Calculated properties

adsorbate-free Mo (110) facet, Mo atom (in Cl2Mo; bonded to 2 Cl, and to 4 Mo of the surface) of the adsorbed product of the step MoCl3* → MoCl2* + Cl* (earlier: MoCl5 dissociates at its bond to Cl, then the fragment gives Cl to the face), areal coverage of 0.89 per square nanometer
functional: PBEsol ΔSCF on r2SCAN+rVV10 geometries
remark: its lab check passed, but had no case like this; the product may have lower forms; less sure for a transition metal in a compound
core-level Mo 3d5/2 binding energy (from the Fermi level, calibrated to one measured line): 227.41 eV
core-level Mo 3d5/2 binding-energy shift (relative to the substrate's own line): -0.48 eV